{"formula": "TlPbTiBr6", "sg": "P1", "xc": "r2SCAN+U+rVV10", "depth of the opposite-spin VBM below the overall VBM [eV]": 0.79, "absolute difference between majority- and minority-spin CBM energies [eV]": 0.57}
{"formula": "Ru4Zn2SnGe", "sg": "P4/mmm", "xc": "DFT (r2SCAN)", "first-neighbor distance r(Ru–Ge) [angstrom]": 2.59, "first-neighbor distance r(Ru–Zn) [angstrom]": 2.59, "first-neighbor distance r(Ru–Sn) [angstrom]": 2.69}
{"formula": "CsKBr2F2", "sg": "I4mm", "xc": "hybrid DFT (HSE06)", "calculated band gap Eg [eV]": 3.51}
{"formula": "LaZn2", "sg": "P6/mmm", "xc": "DFT (r2SCAN)", "logarithmic derivative of the magnetic moment with respect to volume": 7.39, "bulk modulus (K) [GPa]": 46.6}
{"formula": "CuAu7Al2", "sg": "I4/mmm", "xc": "DFT (r2SCAN)", "formation energy from the elements [eV/atom]": -0.18}
{"formula": "Ca2GaIrO6", "sg": "P21/c", "xc": "DFT (r2SCAN)", "C46 [GPa]": -9.1}
{"formula": "Rb2VSeS2", "sg": "C2/m", "xc": "r2SCAN+rVV10", "calculated band gap Eg [eV]": 0.84}
{"formula": "CrRh2Pt", "sg": "I-4m2", "xc": "DFT (r2SCAN)", "mean Bader effective charge QB of Cr [e]": 1.07, "mean Bader effective charge QB of Rh [e]": -0.20, "mean Bader effective charge QB of Pt [e]": -0.67}